| formula | symmetry | system | theory | density of states N(E) averaged over approximately EF ± 0.2 eV [states/eV per atom] | spin polarization P close to the Fermi level [%] | largest atomic spin magnetic moment [μ_B] | E_strained − E_unstrained [meV atom⁻¹] | uniaxial tensile stress (negative in compression) [GPa] |
|---|---|---|---|---|---|---|---|---|
| CsKMoF₆ | F4̄3m | +1.6% uniaxial strain parallel to [111] | DFT (LDA) | 0.814 | 100 | 1.601 | 0.101 | 0.298 |